DFT results

PET-OMat-S (machine-learned potential) run on Fe2WCSn (P4/mmm, No. 123), -2% equibiaxial strain in (001) finished: volume = 13 Å³/atom